{"formula": "MgAg2I4", "sg": "I-42m", "xc": "PET-MAD-S 1.6 (machine-learned potential)", "E_form [eV per atom]": -0.82}
{"formula": "CrPt6Cu", "sg": "Fm-3m", "case": "neutral Cu vacancy, 32-atom cell", "xc": "AM05", "electronic DOS in a window of about ±0.4 eV centered on the Fermi energy [states/eV per atom]": 1.140, "spin polarization near the Fermi level [%]": 20.17, "maximum spin magnetic moment on a single atom [μB]": 2.559}
{"formula": "ordered Ga0.875Al0.125Sb", "sg": "R3m", "case": "neutral aluminum-on-antimony antisite (site 3 of 8), 48-atom simulation cell", "xc": "HSE", "theoretical widest gap in the density of states around EF [eV]": 0.242, "theoretical occupied-unoccupied gap [eV]": 0.000}
{"formula": "LaPd2Sn2", "sg": "C2/m", "case": "(010) face, 10.2 Å thick layer", "xc": "TM", "electronic DOS in a window of about ±0.2 eV centered on the Fermi energy [states/eV per atom]": 0.601}
{"formula": "BeCd3S2Te2", "sg": "R3m", "xc": "SevenNet-l3i5 (machine-learned potential)", "E_form [eV per atom]": -0.52}
{"formula": "Sr5Cu2O8", "sg": "I4/mmm", "case": "neutral strontium vacancy (site 1 of 2), 45-atom simulation cell", "xc": "r2SCAN+D4", "total spin magnetic moment of the cell [μB]": 2, "maximum spin magnetic moment on a single atom [μB]": 0.112}
{"formula": "CaSc4Zn5", "sg": "P4/mmm", "case": "(101) face, 13.2 Å thick layer", "xc": "HSE", "theoretical band gap Eg [eV]": 0.00}
{"formula": "NpAs2", "sg": "P4/nmm", "xc": "HSE12s", "theoretical band gap Eg [eV]": 0.00}
{"formula": "IrPdSi2", "sg": "Pmc21", "case": "(010) face, 12.1 Å thick layer", "xc": "PBEsol+DMFT", "largest paramagnetic-state d-shell local moment at long times [μB]": 0.020, "largest instantaneous d-electron local moment [μB]": 0.783, "quasi-particle mass in units of the bare band mass": 1.006}
{"formula": "MgTa2S4", "sg": "Pnnm", "xc": "GGA-PBEsol", "K0 [GPa]": 97}
{"formula": "TiSn3S8", "sg": "P-3m1", "case": "substitutional selenium on the sulfur site (site 3 of 4), site fraction 1/24", "xc": "HSE06+D3(BJ)", "remark": "doubtful: it includes the strain energy of another functional's geometry", "substitutional energy [eV]": 0.32}
{"formula": "RhNiP", "sg": "P-62m", "case": "(10-10) face, 5.1 Å thick layer", "xc": "GGA-PBEsol", "electronic DOS in a window of about ±0.2 eV centered on the Fermi energy [states/eV per atom]": 0.748}
{"formula": "La12PdAuIn4", "sg": "P-62m", "xc": "r²SCAN", "average volume per atom [Å3/atom]": 32.1}
{"formula": "TeO3", "sg": "R-3c", "case": "(10-10) surface, 4.3 Å film", "xc": "HSE", "remark": "doubtful: the cells may differ in a second way, such as a distortion that only some of them made, so their differences needn't come from the stated change", "surface energy per unit area [J m-2]": 0.67}
{"formula": "WTi2IrO8", "sg": "Cmm2", "case": "neutral oxygen vacancy (site 4 of 4), 24-atom simulation cell", "xc": "SCAN+rVV10", "electronic DOS in a window of about ±0.4 eV centered on the Fermi energy [states/eV per atom]": 0.127}
{"formula": "Mg4NiZn", "sg": "Fmmm", "case": "substitutional tin on the zinc site, site fraction 1/4", "xc": "OFR2", "remark": "doubtful: it includes the strain energy of another functional's geometry", "substitutional energy [eV]": -0.17}
{"formula": "Sr2MgPd3Ge4", "sg": "P-4m2", "case": "neutral magnesium-on-germanium antisite (site 1 of 3), 30-atom supercell, elemental reference states", "xc": "MACE-MPA-0 (machine-learned potential)", "formation energy [eV]": -0.16}
{"formula": "HgBr2", "sg": "P-3m1", "case": "sheet, 2 layers", "xc": "r2SCAN+D3(BJ)", "energy of cleavage [J m-2]": 0.21}
{"formula": "Zr6AgIn", "sg": "Pm-3", "case": "neutral indium vacancy, 32-atom supercell, elemental reference states", "xc": "r²SCAN", "formation energy [eV]": 4.04}
{"formula": "CrRu2Zn", "sg": "P4/mmm", "case": "(110) face, 8.1 Å thick layer", "xc": "r²SCAN", "surface energy per unit area [J m-2]": 2.53}
{"formula": "La3IrPt", "sg": "C2/m", "xc": "r²SCAN", "lattice parameter a [Å]": 15.13, "unit-cell parameter b [Å]": 4.343, "cell length c [Å]": 9.867, "density [g/cc]": 8.587, "mean nearest-neighbour (NN) spacing [Å]": 2.887, "β (conventional cell) [°]": 106.4}
{"formula": "Sc2MnRh3", "sg": "Cmmm", "case": "(100) face, 4.4 Å thick layer", "xc": "DFT-LDA", "workfunction [eV]": 4.03}
{"formula": "ScCuIn", "sg": "P63/mmc", "xc": "GGA-PBEsol", "electronic DOS in a window of about ±0.4 eV centered on the Fermi energy [states/eV per atom]": 0.699}
{"formula": "L12 Ni3Si", "case": "substitutional zinc on the nickel site, site fraction 1/24", "xc": "r²SCAN", "lattice parameter a [Å]": 3.475, "average of the 12 shortest interatomic distances from the doping site [Å]": 2.484, "lattice volume change on a per-atom basis [%]": 0.921}